Simulation summary

## Pt$_2$La$_3$CaSi$_2$ (P1, No. 1)
BLYP results
remark: doubtful: it includes the strain energy of another functional's geometry
formation energy: -0.91 eV/atom

## B$_5$AlN$_4$P$_2$ (R3, No. 146), +1% biaxial strain in the (0001) plane
DFT (PBEsol) results
electron effective mass: 0.48 m_e